Calculated properties

Ni2AlO4 (Fd-3m)
functional: r²SCAN+U
calculated VBM–CBM gap: 0.00 eV

tetragonal Fe4 Pd1 (I4/mmm, No. 139), double counting: fixed, bands: pbesol, kelvin: 600
functional: PBEsol+DMFT at 600 K with a fixed double counting, paramagnetic
E$_{g}$ (DMFT, paramagnetic): 0.0 eV
largest long-time local moment (z component, paramagnetic DMFT): 2.49 Bohr magnetons
largest instantaneous local magnetic moment along one axis from DMFT: 2.74 Bohr magnetons

cubic O3 Sr1 Tc1 (Pm$\bar{3}$m, No. 221), u: 3.3, double counting: following, bands: pbesol, kelvin: 600
functional: PBEsol+DMFT at 600 K with U = 3.3 eV, paramagnetic
E$_{g}$ (DMFT, paramagnetic): 0.4 eV
largest long-time local moment (z component, paramagnetic DMFT): 2.34 Bohr magnetons
largest instantaneous local magnetic moment along one axis from DMFT: 2.64 Bohr magnetons

orthorhombic Mn2 S3 V1 (Pbcm, No. 57)
functional: r²SCAN+rVV10
cell volume per atom: 16.4 Å³ per atom

Mg3Ag2 (I4/mmm), no spin
functional: r2SCAN
volumetric mass density: 5.08 g cm⁻³
cohesive energy of the solid: 2.35 eV per atom
density of states at the Fermi level: 0.261 per eV per atom

orthorhombic Nb1 Pd3 Te3 (Pmmn, No. 59)
functional: r²SCAN+rVV10
cell volume per atom: 23.3 Å³ per atom

La3Mn2N5 (Immm)
functional: r2SCAN
magnetic moment per atom: 0.00 μB/atom

cubic Mo1 V1 (Fd$\bar{3}$m, No. 227)
functional: r2SCAN
ΔH$_{f}$: -0.11 eV per atom

SrCdGa4O8 (Imm2)
functional: r2SCAN
ΔH$_{f}$: -2.12 eV per atom

cubic SiO$_{2}$ (silicon dioxide) (I$\bar{4}$3m, No. 217)
functional: an optimally tuned hybrid
calculated VBM–CBM gap: 10.36 eV
experiment: SiO2 (amorphous, fused silica): band gap 8.7 eV

tetragonal B4 Be4 Zr3 (I4/mmm, No. 139)
functional: r2SCAN
cell volume per atom: 10.6 Å³ per atom

tetragonal Fe2 O6 Os1 (P4$_{2}$/mnm, No. 136)
functional: r²SCAN+U
magnetic moment per atom: 0.00 μB/atom